Calculated properties

When Sc3Ti2Ge3 in P63/mcm, #193 is calculated with r²SCAN, the maximum local magnetic moment is 0.86 μ_B, the saturation magnetisation μ_0M_s is 0.20 T, the magnitude of the spin polarisation of the Fermi-level density of states is 12 % and the energy of the lowest non-ferromagnetic order relative to the ferromagnetic state is 15 meV per magnetic atom.
When the (010) facet of calcium metatantalate (CaTa2O6) in Pbcn, #60 (against: InP) is calculated with band alignment (HSE06, as a correction to r²SCAN) (remark: about 0.6 eV less on a face of like energy), the valence-band discontinuity ΔE_v seen by holes from InP (HSE06 hybrid functional) is 3.23 eV.
We ran HSE06 on CaSn2Te3 in P4/mmm, #123 and found that its theoretical band gap is 0.47 eV.
We ran GGA-PBEsol on Ba3BeO3(O2) in P21 and found that its density is 5.15 g/cm3 and its energy relative to competing phases is 56 meV atom⁻¹.
When the (10-1) facet of Sc4SnO in C2/c, #15 is calculated with r²SCAN, the surface energy γ is 1.22 J m-2.
We ran r²SCAN on fergusonite-type samarium orthotantalate (remark: 4f moments left out) and found that its net magnetic moment μ is 0.00 μ_B/atom.
When In2AsP in I-42d, #122 is calculated with HSE06, the V/N is 27.1 Å³ per atom.
When PbIn4Te3 in I4/mcm, #140 is calculated with HSE06, the theoretical band gap is 0.00 eV.